Calculated properties

At the PBE+D3(BJ) level, substitutional magnesium on the thallium site (next to 3 Te and 1 Tl) in Ga2Tl2Se3Te in P3m1, trigonal (with 12.5% magnesium) (remark: doubtful) shows a net spin magnetic moment per cell of 0.389 μB and a largest atomic spin magnetic moment of 0.047 μB.